DFT results

Calculations on the reaction Ru(CO)3(tmm·H)* + H2 → Ru(CO)2(tmm·H)(H2)* + CO on methylated amorphous SiO2 (a model of SiOCH), with 2.8 Si-CH3 and 1.4 OH per nm², carrying the product of O-H* + Ru(tmm)(CO)3 → O-Ru(CO)3(tmm·H)* (1.45 nm² cell, gas at 10 Pa) with transition-state theory on optB88-vdW//r²SCAN+rVV10 (remark: not checked against measurements; a lower path may exist; one patch of a glass that a learned potential made; the precursor's own reaction is doubtful; the slab may have a lower form; with estimated vibrations) yield a log10 of the net rate per site in s⁻¹, ignoring competing reactions (150 °C) of -16.0, a log10 of the net rate per site in s⁻¹, ignoring competing reactions (250 °C) of -12.4, a log10 of the net rate per site in s⁻¹, ignoring competing reactions (350 °C) of -10.0 and a log10 of the net rate per site in s⁻¹, ignoring competing reactions (450 °C) of -8.2.